- Si(001)-(2×1) surface covered with adsorbed hydrogen, band of the Ge-H stretch of GeH2 bonded to two Si (the higher in wavenumber of 2 such; one mode per cell) at the reacting site before the step H* + H* → H2(g) (with one atom from each of two neighbouring top atoms that aren't dimerised (SiH-H and GeH-H); each site atom also has an outer H), 2.4 nm² surface cell: rev-vdW-DF2 harmonic frequency 2038 cm^-1